| formula | space group | system | method | remark | result |
|---|---|---|---|---|---|
| HfMn4In | F-43m | - | PBEsol+DMFT | - | largest persistent d-electron local moment in the paramagnet 0.993 Bohr magnetons; largest instantaneous d-electron local moment 2.251 Bohr magnetons |
| C54-titanium disilicide | - | Re atom occupying a Si lattice site, 1 out of 24 | r²SCAN-L | doubtful: it includes the strain energy of another functional's geometry | substitution energy E_sub 1.32 eV |